Computed values

Formula  Symmetry  Method  Result
Cs2U3MoO12  R-3m, #166  r2SCAN+U  NN Mo–O separation 2.01 Å; NN U–O separation 2.01 Å; NN Cs–O separation 3.38 Å
BaGa2I4  C2/m  r2SCAN+rVV10  NN Ga–I separation 3.13 Å; NN Ba–I separation 3.42 Å
PbHgTc2O8  R-3m, #166  r2SCAN  NN Tc–O separation 1.70 Å; NN Pb–O separation 2.55 Å; NN Hg–O separation 3.08 Å
MoCoZn  I4mm, #107  r2SCAN  NN Co–Zn separation 2.52 Å; NN Mo–Co separation 2.56 Å